Relaxed structures from a DFT study of Mo on Si's site at the perfect 60° dislocation in Si (Fd-3m)

They can include metastable forms and reference structures, such as a clean host or a free molecule. Learned potentials proposed many of the starting structures, and made any amorphous part.

The defect in the dipole's cell (MoSi575, charge +2), relaxed in r2SCAN:
576
Lattice="18.2425 -18.9558 -1.0481 21.6862 18.9558 0.6063 0 0 15.3992" pbc="T T T"
Si 17.632 -2.758 -0.062
Si 23.902 -0.39 -0.138
Si 26.074 0.458 -0.126
Si 19.809 -16.204 0.01
Si 22.097 -15.405 0.023
Si 15.477 -3.593 0.003
Si 22.123 -3.552 -0.029
Si 24.338 -2.736 0.001
Si 15.453 -15.426 0.069
Si 15.629 -13.074 0.137
Si 22.269 -13.037 0.072
Si 24.544 -12.275 0.113
Si 17.839 -12.248 0.088
Si 17.893 -9.886 0.106
Si 24.592 -9.881 0.11
Si 20.106 -9.082 0.082
Si 13.499 -6.828 0.144
Si 20.056 -6.716 0.05
Si 26.837 -6.663 0.126
Si 15.644 -5.946 0.083
Si 22.271 -5.921 0.052
Si 11.297 -3.167 0.142
Si 13.539 -9.147 0.171
Si 26.848 -9.086 0.17
Si 29.089 -5.786 0.189
Si 29.063 -3.333 0.157
Si 11.339 -9.888 0.34
Si 10.89 -0.919 0.33
Si 31.486 -2.692 0.358
Si 9.13 -6.135 0.479
Si 31.976 -0.363 0.507
Si 38.765 -0.425 0.518
Si 6.915 -6.781 0.604
Si 9.144 -3.851 0.593
Si 34.328 0.446 0.583
Mo 29.43 0.292 0.683
Si 34.902 2.76 0.737
Si 4.989 -2.745 0.757
Si 30.777 3.819 0.862
Si 33.019 6.761 0.873
Si 5.426 -0.41 0.971
Si 7.701 0.313 1.04
Si 1.121 0.409 0.974
Si 30.802 6.105 0.999
Si 8.396 2.62 1.135
Si 28.812 2.638 1.141
Si 28.603 9.871 1.134
Si 10.842 3.288 1.343
Si 10.842 5.74 1.298
Si 26.47 6.784 1.316
Si 13.088 9.053 1.318
Si 26.413 9.11 1.297
Si 24.305 13.06 1.346
Si 17.683 5.91 1.434
Si 24.316 5.923 1.39
Si 13.097 6.628 1.362
Si 19.896 6.705 1.43
Si 19.84 9.07 1.4
Si 15.344 9.855 1.376
Si 22.053 9.872 1.373
Si 15.387 12.25 1.375
Si 22.098 12.234 1.395
Si 17.66 13.018 1.415
Si 24.458 15.414 1.422
Si 15.63 2.725 1.497
Si 22.336 2.743 1.542
Si 17.842 3.544 1.517
Si 24.497 3.57 1.473
Si 17.818 15.388 1.467
Si 20.104 16.185 1.477
Si 13.979 -0.452 1.673
Si 20.553 -0.412 1.729
Si 16.121 0.389 1.664
Si 22.736 0.401 1.745
Si 18.742 -15.403 1.943
Si 18.761 -3.563 1.879
Si 14.377 -2.802 1.921
Si 20.951 -2.76 1.871
Si 27.376 -0.272 1.859
Si 16.501 -16.238 1.967
Si 18.925 -13.041 2.003
Si 21.165 -12.24 1.997
Si 21.22 -9.871 2.007
Si 16.802 -9.088 2.035
Si 23.459 -9.085 2.025
Si 16.743 -6.735 2.009
Si 23.424 -6.704 1.988
Si 18.93 -5.923 1.966
Si 25.659 -5.893 2.03
Si 12.361 -3.901 2.047
Si 25.554 -3.508 1.959
Si 27.801 -2.63 2.046
Si 14.582 -12.242 2.068
Si 14.617 -9.909 2.095
Si 27.974 -9.929 2.114
Si 30.226 -6.633 2.144
Si 12.435 -6.183 2.12
Si 32.515 -5.892 2.249
Si 10.236 -9.165 2.3
Si 32.626 -3.506 2.294
Si 34.967 -2.76 2.348
Si 10.229 -6.864 2.365
Si 35.438 -0.42 2.44
Si 37.724 0.383 2.448
Si 5.866 -5.961 2.549
Si 30.995 0.851 2.452
Si 8.126 -2.945 2.55
Si 5.939 -3.635 2.654
Si 33.957 3.654 2.687
Si 10.843 -0.888 2.776
Si 31.745 3.036 2.793
Si 34.063 5.974 2.782
Si 2.173 -0.399 2.9
Si 4.463 0.405 2.937
Si 8.564 -0.663 2.962
Si 4.946 2.741 2.996
Si 29.718 6.819 2.962
Si 29.697 9.122 3.029
Si 7.295 3.464 3.061
Si 27.773 3.525 3.146
Si 7.418 5.854 3.095
Si 27.603 5.897 3.161
Si 9.709 6.593 3.2
Si 11.964 9.892 3.225
Si 25.321 9.918 3.21
Si 12.152 2.625 3.323
Si 14.29 5.874 3.308
Si 16.525 6.688 3.346
Si 23.205 6.718 3.31
Si 16.484 9.068 3.311
Si 23.144 9.075 3.289
Si 18.722 9.857 3.324
Si 18.771 12.227 3.337
Si 25.351 12.248 3.256
Si 21.012 13.026 3.329
Si 25.614 2.779 3.405
Si 14.402 3.492 3.385
Si 21.195 3.553 3.443
Si 21.017 5.912 3.36
Si 21.183 15.388 3.392
Si 23.427 16.217 3.371
Si 12.694 0.309 3.502
Si 19.006 2.746 3.462
Si 17.229 -0.419 3.631
Si 19.398 0.399 3.624
Si 23.939 -0.405 3.686
Si 26.11 0.466 3.69
Si 15.489 -3.595 3.848
Si 22.111 -3.558 3.818
Si 17.64 -2.762 3.793
Si 24.33 -2.752 3.846
Si 19.809 -16.202 3.859
Si 15.464 -15.426 3.902
Si 22.094 -15.398 3.87
Si 22.268 -13.032 3.921
Si 17.842 -12.249 3.935
Si 20.104 -9.085 3.93
Si 20.053 -6.719 3.897
Si 15.646 -5.949 3.938
Si 22.267 -5.926 3.899
Si 11.218 -2.989 3.854
Si 15.631 -13.071 3.974
Si 24.543 -12.271 3.96
Si 17.891 -9.888 3.954
Si 24.593 -9.879 3.959
Si 26.85 -9.085 4.02
Si 13.514 -6.861 4.049
Si 26.842 -6.662 3.977
Si 29.095 -5.784 4.047
Si 29.089 -3.344 4.002
Si 13.547 -9.17 4.052
Si 11.34 -9.89 4.199
Si 31.501 -2.638 4.196
Si 32.078 -0.296 4.213
Si 9.137 -6.094 4.315
Si 6.923 -6.759 4.443
Si 9.135 -3.796 4.416
Si 38.773 -0.429 4.364
Si 34.408 0.418 4.358
Si 5.012 -2.745 4.623
Si 34.924 2.742 4.567
Si 33.016 6.761 4.739
Si 1.109 0.413 4.816
Si 30.782 3.833 4.788
Si 5.523 -0.42 4.861
Si 30.797 6.12 4.874
Si 7.869 0.294 4.978
Si 8.43 2.627 4.995
Si 28.603 9.888 4.973
Si 26.469 6.78 5.052
Si 26.416 9.109 5.09
Si 28.708 2.938 5.24
Si 10.859 3.296 5.202
Si 10.849 5.745 5.153
Si 24.315 5.929 5.226
Si 13.102 6.631 5.214
Si 13.091 9.054 5.17
Si 15.347 9.855 5.228
Si 22.053 9.873 5.22
Si 15.392 12.248 5.229
Si 22.099 12.236 5.246
Si 24.309 13.061 5.2
Si 15.619 2.726 5.343
Si 24.48 3.577 5.307
Si 17.68 5.907 5.284
Si 19.894 6.704 5.28
Si 19.84 9.071 5.251
Si 17.663 13.015 5.264
Si 17.824 15.384 5.314
Si 24.471 15.417 5.283
Si 20.106 16.183 5.324
Si 22.325 2.744 5.375
Si 17.837 3.539 5.365
Si 13.847 -0.496 5.497
Si 16.017 0.379 5.499
Si 20.56 -0.415 5.559
Si 22.73 0.401 5.552
Si 18.762 -3.568 5.733
Si 20.948 -2.763 5.72
Si 27.255 -0.338 5.685
Si 16.502 -16.234 5.814
Si 18.744 -15.404 5.795
Si 21.165 -12.243 5.849
Si 23.418 -6.709 5.839
Si 18.935 -5.927 5.817
Si 12.289 -3.728 5.81
Si 25.543 -3.519 5.804
Si 14.38 -2.804 5.759
Si 18.925 -13.042 5.853
Si 14.596 -12.267 5.921
Si 21.218 -9.873 5.857
Si 16.805 -9.091 5.886
Si 23.457 -9.089 5.875
Si 16.749 -6.736 5.86
Si 12.389 -6.051 5.936
Si 25.654 -5.9 5.881
Si 27.792 -2.655 5.869
Si 14.632 -9.941 5.955
Si 27.976 -9.924 5.965
Si 30.233 -6.63 5.995
Si 10.241 -9.133 6.144
Si 32.517 -5.874 6.094
Si 32.636 -3.48 6.128
Si 10.223 -6.832 6.206
Si 34.979 -2.758 6.196
Si 31.38 0.652 6.236
Si 35.458 -0.422 6.274
Si 37.739 0.384 6.297
Si 5.883 -5.957 6.402
Si 8.186 -2.945 6.423
Si 29.102 0.874 6.391
Si 5.982 -3.627 6.516
Si 33.997 3.636 6.528
Si 31.813 2.938 6.624
Si 34.076 5.96 6.63
Si 2.148 -0.396 6.732
Si 4.42 0.416 6.748
Si 4.943 2.746 6.837
Si 29.704 6.87 6.817
Si 8.762 -0.719 6.919
Si 7.294 3.478 6.901
Si 7.417 5.864 6.94
Si 29.7 9.166 6.878
Si 27.576 3.873 7.043
Si 27.507 6.157 7.02
Si 9.709 6.6 7.049
Si 25.338 9.891 7.044
Si 23.149 9.079 7.137
Si 11.967 9.895 7.077
Si 25.368 12.233 7.098
Si 12.157 2.596 7.183
Si 25.564 2.78 7.247
Si 14.402 3.483 7.241
Si 14.289 5.867 7.161
Si 21.025 5.912 7.207
Si 16.525 6.684 7.198
Si 23.212 6.725 7.154
Si 16.484 9.064 7.162
Si 18.722 9.855 7.176
Si 18.769 12.226 7.189
Si 21.009 13.024 7.18
Si 21.175 15.386 7.241
Si 23.413 16.218 7.216
Si 19.008 2.746 7.309
Si 21.197 3.551 7.289
Si 17.226 -0.415 7.446
Si 12.758 0.285 7.426
Si 23.827 -0.41 7.523
Si 19.406 0.398 7.454
Si 25.967 0.432 7.506
Si 17.63 -2.757 7.637
Si 19.815 -16.205 7.712
Si 22.101 -15.405 7.723
Si 20.051 -6.722 7.749
Si 22.264 -5.929 7.75
Si 15.477 -3.591 7.703
Si 22.107 -3.563 7.668
Si 24.318 -2.746 7.69
Si 15.475 -15.43 7.761
Si 15.638 -13.078 7.833
Si 22.272 -13.036 7.773
Si 24.546 -12.274 7.813
Si 17.844 -12.25 7.787
Si 17.893 -9.889 7.805
Si 24.594 -9.879 7.81
Si 20.104 -9.086 7.781
Si 13.502 -6.822 7.843
Si 26.844 -6.657 7.826
Si 15.646 -5.943 7.782
Si 29.095 -3.317 7.848
Si 11.298 -3.163 7.841
Si 13.544 -9.14 7.871
Si 26.851 -9.082 7.871
Si 29.098 -5.77 7.892
Si 11.345 -9.87 8.04
Si 10.889 -0.916 8.03
Si 31.532 -2.638 8.055
Si 9.13 -6.129 8.178
Si 38.774 -0.426 8.229
Si 32.22 -0.327 8.169
Si 34.49 0.397 8.235
Si 6.914 -6.772 8.305
Si 9.145 -3.847 8.292
Si 34.944 2.733 8.422
Si 4.986 -2.746 8.457
Si 30.802 3.851 8.573
Si 33.029 6.782 8.573
Si 5.417 -0.409 8.672
Si 7.696 0.312 8.741
Si 1.126 0.408 8.682
Si 30.816 6.136 8.693
Si 29.045 0.911 8.84
Si 8.394 2.619 8.835
Si 28.597 9.882 8.835
Si 28.643 3.163 8.948
Si 10.843 3.288 9.043
Si 10.843 5.74 8.998
Si 26.432 6.84 8.982
Si 13.091 9.052 9.019
Si 26.396 9.15 8.982
Si 24.309 13.051 9.04
Si 17.688 5.91 9.134
Si 24.3 5.934 9.086
Si 13.099 6.628 9.063
Si 19.902 6.706 9.129
Si 19.844 9.072 9.1
Si 15.346 9.858 9.076
Si 22.056 9.874 9.071
Si 22.098 12.235 9.095
Si 15.39 12.254 9.076
Si 17.663 13.019 9.117
Si 24.456 15.408 9.121
Si 15.636 2.727 9.198
Si 22.312 2.744 9.236
Si 17.85 3.545 9.218
Si 24.462 3.58 9.16
Si 17.824 15.389 9.171
Si 20.109 16.185 9.18
Si 13.983 -0.449 9.375
Si 20.542 -0.413 9.428
Si 16.127 0.392 9.367
Si 22.719 0.403 9.434
Si 27.189 -0.301 9.452
Si 18.748 -15.402 9.645
Si 18.758 -3.564 9.579
Si 25.545 -3.504 9.647
Si 14.381 -2.798 9.621
Si 20.946 -2.761 9.57
Si 16.512 -16.239 9.669
Si 18.927 -13.04 9.703
Si 21.166 -12.24 9.697
Si 21.221 -9.871 9.707
Si 16.801 -9.092 9.734
Si 23.459 -9.083 9.724
Si 16.742 -6.738 9.709
Si 23.422 -6.703 9.687
Si 18.928 -5.925 9.666
Si 25.656 -5.889 9.726
Si 12.364 -3.894 9.746
Si 27.785 -2.616 9.704
Si 14.581 -12.254 9.763
Si 14.616 -9.916 9.793
Si 27.974 -9.928 9.814
Si 30.228 -6.63 9.841
Si 12.44 -6.175 9.819
Si 32.515 -5.885 9.949
Si 10.243 -9.146 9.999
Si 32.63 -3.496 9.989
Si 31.148 0.713 9.986
Si 10.233 -6.849 10.065
Si 34.972 -2.763 10.056
Si 35.459 -0.428 10.171
Si 37.736 0.38 10.172
Si 5.865 -5.957 10.252
Si 8.126 -2.944 10.25
Si 5.938 -3.633 10.354
Si 31.758 2.941 10.442
Si 33.959 3.624 10.356
Si 10.844 -0.885 10.476
Si 34.062 5.955 10.469
Si 2.164 -0.401 10.612
Si 4.457 0.404 10.643
Si 8.564 -0.662 10.661
Si 4.943 2.74 10.699
Si 29.727 6.842 10.662
Si 29.704 9.142 10.73
Si 7.293 3.463 10.762
Si 7.418 5.854 10.795
Si 27.603 3.798 10.917
Si 27.54 6.105 10.891
Si 9.709 6.594 10.9
Si 11.964 9.893 10.924
Si 25.319 9.921 10.921
Si 12.154 2.626 11.023
Si 14.293 5.873 11.008
Si 16.529 6.688 11.046
Si 23.205 6.723 11.016
Si 16.487 9.068 11.01
Si 23.143 9.078 10.993
Si 18.725 9.858 11.026
Si 18.772 12.229 11.041
Si 25.35 12.251 10.96
Si 21.013 13.027 11.032
Si 25.557 2.793 11.103
Si 14.405 3.492 11.086
Si 21.019 5.913 11.065
Si 21.18 15.39 11.099
Si 23.426 16.212 11.075
Si 12.695 0.31 11.202
Si 19.011 2.747 11.169
Si 21.2 3.554 11.154
Si 17.238 -0.416 11.336
Si 19.41 0.402 11.335
Si 23.92 -0.391 11.384
Si 26.083 0.484 11.365
Si 15.492 -3.591 11.549
Si 22.113 -3.553 11.517
Si 17.644 -2.759 11.495
Si 24.33 -2.739 11.541
Si 19.804 -16.203 11.566
Si 15.46 -15.431 11.596
Si 22.09 -15.399 11.574
Si 22.267 -13.032 11.622
Si 17.839 -12.251 11.634
Si 20.104 -9.084 11.629
Si 20.054 -6.717 11.596
Si 15.65 -5.945 11.638
Si 22.268 -5.922 11.598
Si 11.219 -2.986 11.554
Si 15.629 -13.074 11.672
Si 24.542 -12.271 11.66
Si 17.891 -9.888 11.654
Si 24.591 -9.878 11.658
Si 13.557 -9.163 11.749
Si 26.848 -9.084 11.718
Si 13.519 -6.855 11.747
Si 26.837 -6.659 11.674
Si 29.086 -5.778 11.736
Si 29.073 -3.33 11.684
Si 11.351 -9.877 11.894
Si 31.479 -2.656 11.896
Si 9.14 -6.088 12.017
Si 31.978 -0.311 11.955
Si 6.926 -6.753 12.145
Si 9.137 -3.792 12.118
Si 38.75 -0.426 12.098
Si 34.338 0.419 12.058
Si 5.013 -2.745 12.325
Si 34.92 2.735 12.251
Si 30.862 3.835 12.442
Si 33.038 6.777 12.425
Si 1.095 0.413 12.533
Si 5.525 -0.421 12.562
Si 30.829 6.124 12.555
Si 7.87 0.293 12.678
Si 8.43 2.626 12.695
Si 28.606 9.895 12.678
Si 28.71 3.179 12.836
Si 26.45 6.834 12.831
Si 26.408 9.149 12.828
Si 10.859 3.296 12.901
Si 10.849 5.744 12.852
Si 24.313 5.936 12.939
Si 13.102 6.63 12.912
Si 13.091 9.053 12.868
Si 15.347 9.853 12.926
Si 22.054 9.873 12.925
Si 15.391 12.246 12.927
Si 22.099 12.236 12.949
Si 24.311 13.057 12.908
Si 15.62 2.726 13.045
Si 24.489 3.584 13.037
Si 17.681 5.906 12.986
Si 19.896 6.703 12.985
Si 19.841 9.07 12.953
Si 17.661 13.018 12.97
Si 17.815 15.388 13.029
Si 24.472 15.413 12.986
Si 20.098 16.184 13.033
Si 22.334 2.748 13.096
Si 17.84 3.539 13.069
Si 13.848 -0.496 13.197
Si 16.019 0.379 13.2
Si 20.585 -0.407 13.275
Si 22.763 0.41 13.284
Si 18.769 -3.563 13.434
Si 20.958 -2.757 13.424
Si 27.226 -0.312 13.368
Si 16.477 -16.234 13.521
Si 18.728 -15.406 13.498
Si 21.161 -12.242 13.549
Si 23.421 -6.702 13.538
Si 18.939 -5.923 13.518
Si 12.289 -3.728 13.51
Si 25.548 -3.501 13.5
Si 14.381 -2.803 13.459
Si 18.919 -13.043 13.554
Si 14.599 -12.261 13.619
Si 21.218 -9.871 13.557
Si 16.808 -9.087 13.586
Si 23.458 -9.085 13.575
Si 16.753 -6.732 13.56
Si 12.391 -6.052 13.635
Si 25.658 -5.889 13.579
Si 27.798 -2.63 13.561
Si 14.635 -9.936 13.654
Si 27.973 -9.926 13.662
Si 30.224 -6.631 13.687
Si 10.247 -9.134 13.842
Si 32.509 -5.887 13.792
Si 32.614 -3.497 13.826
Si 28.99 1.128 13.827
Si 10.225 -6.834 13.906
Si 34.948 -2.753 13.907
Si 35.339 -0.402 14.012
Si 37.669 0.389 14.021
Si 31.282 0.711 13.975
Si 5.884 -5.957 14.105
Si 8.187 -2.945 14.124
Si 5.984 -3.627 14.217
Si 34.012 3.648 14.207
Si 31.833 2.967 14.33
Si 34.079 5.969 14.324
Si 2.154 -0.397 14.435
Si 4.425 0.416 14.449
Si 4.944 2.747 14.538
Si 29.726 6.861 14.509
Si 8.764 -0.72 14.618
Si 7.294 3.478 14.601
Si 7.416 5.863 14.64
Si 29.707 9.157 14.573
Si 9.708 6.599 14.747
Si 27.683 3.824 14.845
Si 27.542 6.118 14.753
Si 23.15 9.078 14.843
Si 11.963 9.893 14.772
Si 25.336 9.899 14.781
Si 25.368 12.239 14.814
Si 12.155 2.595 14.882
Si 14.399 3.483 14.939
Si 14.287 5.867 14.86
Si 21.026 5.911 14.914
Si 16.522 6.683 14.897
Si 23.214 6.723 14.868
Si 16.482 9.063 14.86
Si 18.72 9.854 14.876
Si 18.769 12.223 14.889
Si 21.008 13.023 14.881
Si 21.176 15.385 14.943
Si 23.414 16.219 14.917
Si 19.01 2.746 15.015
Si 25.622 2.789 14.959
Si 21.201 3.549 15.003
Si 17.228 -0.416 15.147
Si 12.756 0.283 15.125
Si 19.41 0.399 15.159
